{"compound": "Si(100)-(2×1), with one H on each dimer atom", "system": "Cl atom (in Cl3Si; bonded to Si; one of 3 alike) of the adsorbed product of the step Si-H* + SiCl4 → Si-SiCl3* + HCl, coverage 0.85 per nm²", "method": "r2SCAN ΔSCF on r2SCAN+rVV10 geometries", "remark": "not checked against measurements; the product may have lower forms", "core-level Cl 2p3/2 binding-energy shift (relative to Cl bonded to Si in gaseous SiCl4) [eV]": -2.23, "initial-state part of the Cl 2p3/2 shift (relative to Cl bonded to Si in gaseous SiCl4) [eV]": -0.52, "final-state (screening) part of the Cl 2p3/2 shift (relative to Cl bonded to Si in gaseous SiCl4) [eV]": -1.71}
{"compound": "amorphous Al2O3 with 7.2 F per nm²", "system": "Cl atom (bonded to Ti; Cl-Ti 2.25 Å) of intact adsorbed TiCl4, coverage 0.90 per nm²", "method": "r2SCAN ΔSCF on r2SCAN+rVV10 geometries", "remark": "not checked against measurements; one small patch, and a learned potential made the glass; the surface is metastable, as it has a lower form; partly dissociated, with a bond stretched by over 18%; a bond of the surface opens", "core-level Cl 2p3/2 binding-energy shift (relative to Cl bonded to Ti in gaseous TiCl4) [eV]": -1.26, "initial-state part of the Cl 2p3/2 shift (relative to Cl bonded to Ti in gaseous TiCl4) [eV]": -0.40, "final-state (screening) part of the Cl 2p3/2 shift (relative to Cl bonded to Ti in gaseous TiCl4) [eV]": -0.86}
{"compound": "bare Ru(0001) slab", "system": "Cl atom (bonded to Hf) of intact adsorbed HfCl4, θ = 0.99 nm⁻²", "method": "r2SCAN ΔSCF on r2SCAN+rVV10 geometries", "remark": "not checked against measurements", "core-level Cl 2p3/2 binding-energy shift (relative to Cl bonded to Hf in gaseous HfCl4, after adding the adsorbate-free surface's work function) [eV]": -2.82, "initial-state part of the Cl 2p3/2 shift (relative to Cl bonded to Hf in gaseous HfCl4, after adding the adsorbate-free surface's work function) [eV]": -0.80, "final-state (screening) part of the Cl 2p3/2 shift (relative to Cl bonded to Hf in gaseous HfCl4, after adding the adsorbate-free surface's work function) [eV]": -2.02}
{"compound": "α-cristobalite SiO2(101) slab with single (Q3) silanols at a coverage of 4.9 nm⁻²", "system": "Cl atom (bonded to Al; accepting 2 H bonds from O) of intact adsorbed AlMe2Cl, θ = 0.61 nm⁻²", "method": "r2SCAN ΔSCF on r2SCAN+rVV10 geometries", "remark": "not checked against measurements", "core-level Cl 2p3/2 binding-energy shift (relative to Cl bonded to Al in gaseous AlMe2Cl) [eV]": -0.72, "initial-state part of the Cl 2p3/2 shift (relative to Cl bonded to Al in gaseous AlMe2Cl) [eV]": 0.09, "final-state (screening) part of the Cl 2p3/2 shift (relative to Cl bonded to Al in gaseous AlMe2Cl) [eV]": -0.81}
{"compound": "bare Ir(111) slab", "system": "Cl atom (bonded to B) of intact adsorbed BCl3, θ = 0.98 nm⁻²", "method": "r2SCAN ΔSCF on r2SCAN+rVV10 geometries", "remark": "not checked against measurements; at best metastable, as a reacted form is lower", "core-level Cl 2p3/2 binding-energy shift (relative to Cl bonded to B in gaseous BCl3, after adding the adsorbate-free surface's work function) [eV]": -2.84, "initial-state part of the Cl 2p3/2 shift (relative to Cl bonded to B in gaseous BCl3, after adding the adsorbate-free surface's work function) [eV]": -0.48, "final-state (screening) part of the Cl 2p3/2 shift (relative to Cl bonded to B in gaseous BCl3, after adding the adsorbate-free surface's work function) [eV]": -2.36}
{"compound": "β-Si3N4 (0001) with surface densities of 6.0 nm⁻² for NH2 and 6.0 nm⁻² for NH", "system": "Cl atom (in Cl2HSi; bonded to Si; one of 2 alike) of the adsorbed product of the step N-H* + SiHCl3 → N-SiHCl2* + HCl, θ = 0.67 nm⁻²", "method": "HSE06 ΔSCF on r2SCAN+rVV10 geometries", "remark": "not checked against measurements; the product may have lower forms", "core-level Cl 2p3/2 binding-energy shift (relative to Cl bonded to Si in gaseous SiHCl3) [eV]": -2.38}
{"compound": "bare monoclinic HfO2(001)", "system": "Cl atom (bonded to Mo) of intact adsorbed MoO2Cl2, coverage 0.95 per nm²", "method": "PBEsol ΔSCF on r2SCAN+rVV10 geometries", "remark": "not checked against measurements; the surface is metastable, as it has a lower form; partly dissociated, with a bond stretched by over 18%; at best metastable, as a reacted form is lower; a bond of the surface opens", "core-level Cl 2p3/2 binding-energy shift (relative to Cl bonded to Mo in gaseous MoO2Cl2) [eV]": -2.65}
{"compound": "bare Cu(111) slab", "system": "Cl atom (bonded to Si; one of 2 alike) of intact adsorbed SiCl2, θ = 1.14 nm⁻²", "method": "PBEsol ΔSCF on r2SCAN+rVV10 geometries", "remark": "not checked against measurements; at best metastable, as a reacted form is lower", "core-level Cl 2p3/2 binding-energy shift (relative to Cl bonded to Si in gaseous SiCl2, after adding the adsorbate-free surface's work function) [eV]": -2.38}
{"compound": "CoSi2(111) (bare, Si-Co-Si termination)", "system": "Cl atom (bonded to Zr; one of 2 alike) of intact adsorbed ZrCl4, θ = 0.91 nm⁻²", "method": "r2SCAN ΔSCF on r2SCAN+rVV10 geometries", "remark": "not checked against measurements; at best metastable, as a reacted form is lower", "core-level Cl 2p3/2 binding-energy shift (relative to Cl bonded to Zr in gaseous ZrCl4, after adding the adsorbate-free surface's work function) [eV]": -2.64, "initial-state part of the Cl 2p3/2 shift (relative to Cl bonded to Zr in gaseous ZrCl4, after adding the adsorbate-free surface's work function) [eV]": -0.59, "final-state (screening) part of the Cl 2p3/2 shift (relative to Cl bonded to Zr in gaseous ZrCl4, after adding the adsorbate-free surface's work function) [eV]": -2.05}
{"compound": "bare RuAl(110)", "system": "Cl atom (in Cl2Si; bonded to Si) of reacted SiCl4 (split into Cl2Si (on Ru) and 2 × Cl (on Al and Ru)), coverage 1.00 per nm²", "method": "RPBE ΔSCF on r2SCAN+rVV10 geometries", "remark": "not checked against measurements; other products may be lower", "core-level Cl 2p3/2 binding-energy shift (relative to Cl bonded to Si in gaseous SiCl4, after adding the adsorbate-free surface's work function) [eV]": -2.78}
{"compound": "bare monoclinic ZrO2(-111)", "system": "Cl atom (bonded to Mo, and to Zr of the surface; one of 2 alike) of intact adsorbed MoO2Cl2, coverage 0.75 per nm²", "method": "HSE06 ΔSCF on r2SCAN+rVV10 geometries", "remark": "not checked against measurements; at best metastable, as a reacted form is lower", "core-level Cl 2p3/2 binding-energy shift (relative to Cl bonded to Mo in gaseous MoO2Cl2) [eV]": -2.91}